Calculated properties

We ran PET-OMat-S (machine-learned potential) on Bi2FeRuO6 in R3 and found that its elastic Debye temperature θD is 281.1 K.

When LuHf2Zr in P-6m2 is calculated with DFT-PBEsol, the elastic Debye temperature θD is 251.1 K.

When InAl4P3As2 in Cm is calculated with PET-OMat-S (machine-learned potential), the elastic Debye temperature θD is 401.1 K.

When Ca6SiCO2 in Fm-3m is calculated with MACE-MPA-0 (machine-learned potential), the elastic Debye temperature θD is 482.5 K.

When InAlSO2 in P1 is calculated with MACE-MPA-0 (machine-learned potential), the elastic Debye temperature θD is 379.1 K.

We ran DFT-PBEsol on Li2NbBiO6 in R-3 and found that its elastic Debye temperature θD is 525.4 K.

We ran SevenNet-0 (machine-learned potential) on BaSr2Ti3O9 in P-3m1 and found that its elastic Debye temperature θD is 612.5 K.

We ran MACE-MPA-0 (machine-learned potential) on Y2BiSb in P4/mmm and found that its elastic Debye temperature θD is 231.4 K.

We ran DFT-PBEsol on TaMoC2 in P-6m2 and found that its elastic Debye temperature θD is 607.3 K.

We ran DFT-PBEsol on In6SbAs4P in Cm and found that its elastic Debye temperature θD is 230.9 K.

When InGaScAlO6 in Cm is calculated with MACE-MPA-0 (machine-learned potential), the elastic Debye temperature θD is 532.5 K.

When NaLiTaNbO6 in R3 is calculated with MACE-MPA-0 (machine-learned potential), the elastic Debye temperature θD is 373.4 K.